Computed values

formula, space group, theory, log moment slope with log volume, hydrostatic bulk modulus [GPa]
manganese iron silicide (MnFeSi), P3m1, DFT-r2SCAN, 5.82, 178
CeNiIn intermetallic, P-62m, DFT-r2SCAN, 2.28, 74.9
Mo2CoRh5 intermetallic, Amm2, DFT-r2SCAN, 1.46, 277
Ta2Nb3Fe intermetallic, Cmmm, DFT-r2SCAN, 3.45, 174
La4N3, R-3m, r2SCAN+rVV10, -1.45, 73.3
YSc2Mg9 intermetallic, R-3m, DFT-r2SCAN, 0.79, 44.6
MnFeCo2, P4/mmm, DFT-r2SCAN, 0.58, 187
Sr2CrMoO6, P21/c, r2SCAN+U, 0.42, 178